First-principles data

Task: estimate the RPBE//rev-vdW-DF2 result for the reaction Zr(CH3O)(MeCp)2(CH3)* → Zr(cyclo[C(CH2)CHCHCHCH])(CH3O)(MeCp)(CH3)* + H* on Al-terminated D023-ZrAl3(110) (remark: this method puts whole depositions too far uphill).
Answer: ΔE_rxn (species adsorbed separately) 0.18 eV

Task: estimate the rev-vdW-DF2 result for the reaction CHCHCHC* + O* → CCHCHC* + OH* on Ir(100) (remark: not checked against measurements).
Answer: ΔE_rxn (species adsorbed separately) -0.23 eV